Calculated properties

Within r²SCAN+rVV10, intermetallic BaCa2Bi2 in P-3m1, trigonal is found to have an axial strain εa (%) at a volume strain of 1% of 0.26 and a linear strain along c (%) per 1% increase in volume of 0.47.

Within r²SCAN+U, La2CoMnO6 in R-3 is found to have an axial strain εa (%) at a volume strain of 1% of 0.33 and a linear strain along c (%) per 1% increase in volume of 0.34.

Within r2SCAN, Hf6CoGa2 in P-62m is found to have an axial strain εa (%) at a volume strain of 1% of 0.31 and a linear strain along c (%) per 1% increase in volume of 0.37.

AgTaO7Se2 in Cmcm, orthorhombic was studied in r²SCAN+rVV10, where its axial strain εa (%) at a volume strain of 1% equals 0.45, its Δb/b (%) per 1% ΔV/V equals 0.44 and its linear strain along c (%) per 1% increase in volume equals 0.12.

BaAg2Ge2 in I4/mmm was studied in r2SCAN, where its axial strain εa (%) at a volume strain of 1% equals 0.37 and its linear strain along c (%) per 1% increase in volume equals 0.27.

tetragonal trinickel phosphide was studied in r2SCAN, where its axial strain εa (%) at a volume strain of 1% equals 0.33 and its linear strain along c (%) per 1% increase in volume equals 0.33.

SrAlSi (strontium aluminum silicide) in P-6m2, hexagonal was studied in r2SCAN, where its axial strain εa (%) at a volume strain of 1% equals 0.22 and its linear strain along c (%) per 1% increase in volume equals 0.56.

Within r2SCAN, delafossite CuEuO2 is found to have an axial strain εa (%) at a volume strain of 1% of 0.42 and a linear strain along c (%) per 1% increase in volume of 0.16.

Within r2SCAN, V3B2 (vanadium boride) in P4/mbm, tetragonal is found to have an axial strain εa (%) at a volume strain of 1% of 0.32 and a linear strain along c (%) per 1% increase in volume of 0.37.

Hf3GaC2 in P63/mmc was studied in r2SCAN, where its axial strain εa (%) at a volume strain of 1% equals 0.30 and its linear strain along c (%) per 1% increase in volume equals 0.39.

AgCrZrS4 (silver chromium zirconium sulfide) in Imma, orthorhombic was studied in r2SCAN, where its axial strain εa (%) at a volume strain of 1% equals 0.35, its Δb/b (%) per 1% ΔV/V equals 0.22 and its linear strain along c (%) per 1% increase in volume equals 0.43.

Within r2SCAN, silver metasilicate (Ag2SiO3) in P2_12_12_1, orthorhombic is found to have an axial strain εa (%) at a volume strain of 1% of 0.12, a Δb/b (%) per 1% ΔV/V of 0.40 and a linear strain along c (%) per 1% increase in volume of 0.48.